Sr2LaNbO6 in P4/mmm | PBE (remark: without LO-TO splitting) | ω_max(Γ) 760 1/cm
ordered GaP0.5As0.5 in No. 31 | PBEsol (remark: without LO-TO splitting) | ω_max(Γ) 362 1/cm
Cd2SSe in P3m1 | Stillinger-Weber (force field) (remark: without LO-TO splitting) | ω_max(Γ) 369 1/cm
NiRu3 in No. 187 | WC (remark: without LO-TO splitting) | ω_max(Γ) 277 1/cm
BiSbSe2Te, nanosheet, both in-plane lattice constants changed by +2.25% | PBEsol (remark: without LO-TO splitting) | ω_max(Γ) 177 1/cm
tetragonal C2La in No. 139, at 4 gigapascals | PBE (remark: without LO-TO splitting) | ω_max(Γ) 1656 1/cm
HfTeF2 in P4/mmm | TPSS (remark: without LO-TO splitting) | ω_max(Γ) 432 1/cm
ordered Ga0.75Al0.25As in No. 156 | SevenNet-0+D3(BJ) (machine-learned potential) (remark: without LO-TO splitting) | ω_max(Γ) 311 1/cm
Ag5CdGe2 in No. 25 | PET-OMAD-S (machine-learned potential) (remark: without LO-TO splitting) | ω_max(Γ) 175 1/cm
wurtzite BiIn | PBEsol (remark: without LO-TO splitting) | ω_max(Γ) 152 1/cm
AsIn4P2Sb in No. 115, at 2 gigapascals | MACE-MPA-0 (machine-learned potential) (remark: without LO-TO splitting) | ω_max(Γ) 310 1/cm
SnSi4C5 in P3m1 | GFN1-xTB (tight binding) (remark: without LO-TO splitting) | ω_max(Γ) 876 1/cm
AlF6LiSr in No. 149 | PET-MAD-S 1.6 (machine-learned potential) (remark: without LO-TO splitting) | ω_max(Γ) 584 1/cm
AlInO3 in No. 161 | PBE (remark: without LO-TO splitting) | ω_max(Γ) 661 1/cm
ordered Hf0.5Zr0.5O2 in No. 115 | PBEsol (remark: without LO-TO splitting) | ω_max(Γ) 649 1/cm
Hg3Pb2SeTe4 in No. 44 | PET-MAD-S 1.6 (machine-learned potential) (remark: without LO-TO splitting) | ω_max(Γ) 166 1/cm